DFT results

According to r²SCAN+rVV10, amorphous Zr58La42 oxide (remark: a learned potential made the glass) has a density of 5.786 g/cm³, a Young's modulus of 105 GPa, a mean coordination of the cations of 6.59, a mean bond length of 2.291 Å and a formation energy of -3.72 eV/atom.
According to r²SCAN+rVV10, 81SiO$_{2}$·19TiO$_{2}$ glass (remark: a learned potential made the glass) has a density of 2.448 g/cm³, a Young's modulus of 63.3 GPa, a mean coordination of the cations of 4.08, a mean bond length of 1.664 Å and a formation energy of -3.02 eV/atom.
At the r²SCAN with HSE06's shift level, 84SiO$_{2}$·16GeO$_{2}$ glass (remark: a learned potential made the glass) shows a calculated Tauc gap of 6.26 eV and a refractive index at 633 nm of 1.501.
According to r²SCAN, amorphous Hf82Mg10Ti8 oxide (remark: a learned potential made the glass) has a static dielectric constant of 19.4.
According to r²SCAN+rVV10, 91.3HfO$_{2}$-8.7La$_{2}$O$_{3}$ glass (mol%) (remark: a learned potential made the glass) has a density of 8.850 g/cm³, a Young's modulus of 140 GPa, a mean coordination of the cations of 6.51, a mean bond length of 2.178 Å and a formation energy of -3.75 eV/atom.
At the r²SCAN level, amorphous As30Sn6Se48Te16 (remark: a learned potential made the glass) shows a static dielectric constant of 14.5.
At the r²SCAN with HSE06's shift level, 36.1In$_{2}$O$_{3}$-54.4ZnO-9.5GeO$_{2}$ glass (mol%) (remark: a learned potential made the glass) shows a refractive index at 633 nm of 2.106.
At the r²SCAN level, 71SiO$_{2}$-21.3Li$_{2}$O-7.7Y$_{2}$O$_{3}$ glass (mol%) (remark: a learned potential made the glass) shows a static dielectric constant of 6.93.
At the r²SCAN+rVV10 level, 42.6B$_{2}$O$_{3}$-36.1SiO$_{2}$-14.8Al$_{2}$O$_{3}$-6.6La$_{2}$O$_{3}$ glass (mol%) (remark: a learned potential made the glass) shows a density of 2.543 g/cm³, a Young's modulus of 52.2 GPa, a mean coordination of the cations of 3.83, a mean bond length of 1.701 Å and a formation energy of -2.85 eV/atom.
At the r²SCAN level, glassy Co$_{82}$Zr$_{13}$B$_{5}$ (remark: a learned potential made the glass) shows a density of 8.340 g/cm³, a mean coordination of 12.2, a mean bond length of 2.573 Å and a formation energy of 0.0108 eV/atom.
According to r²SCAN+rVV10, 71.1ZrO$_{2}$-20.5Ta$_{2}$O$_{5}$-8.4BaO glass (mol%) (remark: a learned potential made the glass) has a density of 6.380 g/cm³, a Young's modulus of 114 GPa, a mean coordination of the cations of 6.37, a mean bond length of 2.143 Å and a formation energy of -3.42 eV/atom.
According to HSE06, amorphous Ge37Ga9Se54 (remark: a learned potential made the glass) has a calculated gap without tail states of 2.05 eV.
At the r²SCAN with HSE06's shift level, Sb$_{27}$As$_{17}$Ge$_{12}$Se$_{44}$ glass (remark: a learned potential made the glass) shows a refractive index at 1550 nm of 3.473.
At the r²SCAN with HSE06's shift level, amorphous Sn75In16Zn9 oxide (remark: a learned potential made the glass) shows a calculated Tauc gap of 2.15 eV and a refractive index at 633 nm of 2.096.
According to r²SCAN with HSE06's shift, amorphous Sn52Ge26In14Zn8 oxide (remark: a learned potential made the glass) has a calculated Tauc gap of 2.60 eV and a refractive index at 633 nm of 1.979.
At the r²SCAN level, amorphous Ge33Te49S18 (remark: a learned potential made the glass) shows a static dielectric constant of 21.6.
According to r²SCAN with HSE06's shift, 54.8SnO$_{2}$-14.3In$_{2}$O$_{3}$-26.2GeO$_{2}$-4.8Al$_{2}$O$_{3}$ glass (mol%) (remark: a learned potential made the glass) has a calculated Tauc gap of 2.60 eV and a refractive index at 633 nm of 1.977.
According to r²SCAN, 66.7SiO$_{2}$-22B$_{2}$O$_{3}$-11.3Al$_{2}$O$_{3}$ glass (mol%) (remark: a learned potential made the glass) has a static dielectric constant of 4.10.
According to r²SCAN with HSE06's shift, Si$_{0.79}$Mg$_{0.21}$O$_{1.392}$N$_{0.265}$ glass (remark: a learned potential made the glass) has a calculated Tauc gap of 5.81 eV and a refractive index at 633 nm of 1.600.
At the r²SCAN+rVV10 level, Si$_{46}$C$_{24}$H$_{30}$ glass (density 1.954 g/cm³) (remark: a learned potential made the glass) shows a Young's modulus of 79.2 GPa, a mean bond length of 2.044 Å, a formation energy of 0.126 eV/atom and a pressure of -2.5 GPa.
According to r²SCAN with HSE06's shift, amorphous Si54Ca35La11 oxide (remark: a learned potential made the glass) has a refractive index at 633 nm of 1.677.
At the r²SCAN with HSE06's shift level, amorphous Zr54Si18Sr16Hf12 oxynitride with 32% N (remark: a learned potential made the glass) shows a calculated Tauc gap of 3.65 eV and a refractive index at 633 nm of 2.211.
According to r²SCAN+rVV10, 28.5Ga$_{2}$O$_{3}$-55.6SnO$_{2}$-11.9ZnO-4Al$_{2}$O$_{3}$ glass (mol%) (remark: a learned potential made the glass) has a density of 5.784 g/cm³, a Young's modulus of 119 GPa, a mean coordination of the cations of 5.11, a mean bond length of 1.980 Å and a formation energy of -1.92 eV/atom.
At the r²SCAN+rVV10 level, Ga$_{18}$Se$_{82}$ glass (remark: a learned potential made the glass) shows a density of 4.362 g/cm³, a Young's modulus of 16.3 GPa, a mean coordination of 2.50, a mean bond length of 2.397 Å and a formation energy of -0.201 eV/atom.
At the HSE06 level, amorphous Si64Ta36 oxynitride with 34% N (remark: a learned potential made the glass) shows a calculated gap with tail states of 3.23 eV.
According to r²SCAN with HSE06's shift, amorphous Si70Y30 oxide (remark: a learned potential made the glass) has a calculated Tauc gap of 6.69 eV and a refractive index at 633 nm of 1.635.
At the r²SCAN with HSE06's shift level, amorphous Ge17Sn15Te53S15 (remark: a learned potential made the glass; this method failed a lab check: Tauc gap, between like materials) shows a calculated Tauc gap of 0.536 eV.
According to r²SCAN+rVV10, Si$_{58}$B$_{15}$C$_{14}$N$_{13}$ glass (density 2.537 g/cm³) (remark: a learned potential made the glass) has a Young's modulus of 166 GPa, a mean bond length of 2.028 Å, a formation energy of 0.0304 eV/atom and a pressure of -1.7 GPa.
According to r²SCAN, amorphous Sn71W16Mg13 oxide (remark: a learned potential made the glass) has a static dielectric constant of 13.6.
According to r²SCAN, amorphous Si75Ba25 oxide (remark: a learned potential made the glass) has a static dielectric constant of 7.07.
At the r²SCAN+rVV10 level, 30.7Y$_{2}$O$_{3}$-51SiO$_{2}$-18.3ZrO$_{2}$ glass (mol%) (remark: a learned potential made the glass) shows a density of 4.209 g/cm³, a Young's modulus of 99.1 GPa, a mean coordination of the cations of 5.51, a mean bond length of 2.087 Å and a formation energy of -3.50 eV/atom.
According to r²SCAN+rVV10, 67.5GeO$_{2}$-32.5Nb$_{2}$O$_{5}$ glass (mol%) (remark: a learned potential made the glass) has a density of 3.562 g/cm³, a Young's modulus of 45.1 GPa, a mean coordination of the cations of 4.70, a mean bond length of 1.852 Å and a formation energy of -2.28 eV/atom.